Calculated properties

Compound, Space group, Theory, Computed lowest direct energy gap with spin–orbit effects [eV]
Tl4Sb2S5, "Cm, No. 8", r²SCAN+rVV10, 1.27
InIrCl6, C2, r²SCAN+rVV10, 2.46
Pt3Zr3Sb4, "I-43d, No. 220", DFT (r2SCAN), 1.05
KIO4, I41/a, DFT (r2SCAN), 3.16